DFT results

HSE12s run on Y5Cu4Ga (space group P4/mmm), (110) surface, 7.3 Å film finished: density of states within about 0.2 eV of the Fermi level = 0.738 states/eV per atom
DFT (PBEsol) run on Al2FeRh3 (101) (space group P4/mmm), 8.4 Å film finished: work function = 4.22 eV
HSE06 hybrid DFT run on LaNO2Sc2 (space group P-3m1) (remark: doubtful: it includes the strain energy of another functional's geometry) finished: formation energy = -2.70 eV per atom
MN12-SX run on CSc2 (space group P-3m1) finished: density of states within about 0.4 eV of the Fermi level = 0.629 states/eV per atom